DFT results

compound	symmetry	case	functional	result
Ba2SrAg	P4mm	on the lattice of Ba2SrZn	HSEsol+SOC	density of electronic states g(E) within roughly 0.2 eV on either side of the Fermi level 0.904 states/eV per atom; average Fermi velocity 3.002 10⁵ m/s
Mo3In	P4/mmm	-	LDA	density of electronic states g(E) within roughly 0.2 eV on either side of the Fermi level 0.657 states/eV per atom; average Fermi velocity 3.307 10⁵ m/s
W2AlC	P6_3/mmc	-	HSE06	density of electronic states g(E) within roughly 0.2 eV on either side of the Fermi level 0.410 states/eV per atom
Mo2GeSi3	Amm2	-	r2SCAN+SOC	density of electronic states g(E) within roughly 0.2 eV on either side of the Fermi level 0.074 states/eV per atom